formula & system & theory & energy of formation [eV] \\
\hline
A15 triniobium aluminide & neutral antisite Nb on the Al sublattice, 32-atom cell, Al-rich & PBEsol & 0.55 \\